Computed values

crystal  system  theory  remark  ⟨d(Hf-O)⟩ to the surface before the kick [Å]  ⟨d(Hf-F)⟩ to the surface before the kick [Å]  d(Hf-F) within the group, prior to the kick [Å]  sum of Bader charges over the group's atoms prior to recoil [e]  Bader charge on the kicked Hf atom before the kick [e]  avg. Bader charge (bonded F neighbors, pre-kick) [e]
amorphous HfO₂ initially with 6.7 OH per nm², after 6.7 per nm² of the OH were replaced with F  recoil ejection of HfF from the surface, kick along the outward normal to the group HfF as a whole, which has 2 Hf-O and 3 Hf-F bonds to the surface and whose Hf lies 1.90 Å below the highest atom, 1.19 nm² cell at 0 K  r²SCAN  a learned potential made the glass  2.02  2.13  1.90  2.03  2.71  -0.74